Q: What does r²SCAN give for an O atom (bonded to 3 Ga; 3.56 Å from the defect) at an O vacancy with one H 3.7 Å away (charge -1; as H on metal; the missing O was bonded to 1 In, 1 Ga and 2 Zn; the metals nearest to the vacant site are Ga at 1.2 Å, Ga at 1.7 Å, Ga at 2.8 Å, Zn at 3.0 Å and In at 3.3 Å) in melt-quenched amorphous InGaZnO4 (quench rate 3 K/ps) (remark: such values missed their lab check; a learned potential made the glass; it may ionize in a larger cell; metals trap two of the electrons, and in HSE06 such forms are almost never as stable as charge +1)?
A: The ¹⁷O quadrupole coupling constant (C_Q) is 3.69 MHz and the EFG asymmetry parameter η is 0.84.

Q: What does HSE06 on r2SCAN geometries give for an O atom (bonded to 4 Zn at 1.92 to 2.03 Å) in amorphous Ga-Zn oxide (Ga:Zn = 1:1) (defect-free, quenched sample 3) (remark: such values missed their lab check; a learned potential made the glass)?
A: The ¹⁷O quadrupole coupling constant (C_Q) is -2.82 MHz.